First-principles data

DFT-r2SCAN gives rocksalt calcium selenide (P = 3 GPa) a CBM effective mass of 0.38 mₑ.
DFT-PBEsol gives wurtzite beryllia (P6₃mc, No. 186) (P = 3 GPa) a CBM effective mass of 0.60 mₑ.
RPBE+D3(BJ) gives w-aluminum nitride ((0001) biaxial strain, ε_∥ = +2%, ε_⊥ = 0) a CBM effective mass of 0.40 mₑ.
DFT-PBE gives β-Li3N (P63/mmc) a CBM effective mass of 0.34 mₑ.
DFT-PBEsol predicts that rocksalt cesium fluoride (P = 6 GPa) has a CBM effective mass of 0.54 mₑ.
DFT-PBEsol gives InScN₂ (P4̄m2, No. 115) ((001) biaxial strain, ε_∥ = +1%, ε_⊥ = 0) a CBM effective mass of 0.26 mₑ.
BLYP gives Zn₂CaP₂ (P3̄m1, No. 164) a CBM effective mass of 0.21 mₑ.
DFT-r2SCAN gives AlBP₂ (P3m1, No. 156) ((112̄0) biaxial strain, ε_∥ = +1%, ε_⊥ = 0) a CBM effective mass of 0.29 mₑ.